First-principles data

Q: What does r2SCAN+rVV10 give for Tl3SeCl (Pnma)?
A: The enthalpy of formation is -0.65 eV per atom.

Task: estimate the r2SCAN+rVV10 result for FeOCl-type ZrNCl.
Answer: ε(0) 16.1

Q: What does r2SCAN+rVV10 give for hexagonal LuTe (P63/mmc)?
A: The total magnetic moment per atom is 0.00 μB per atom.

Task: estimate the r²SCAN result for trigonal Zn2PtTe2I4 (P-3m1).
Answer: conduction-band effective mass 0.44 mₑ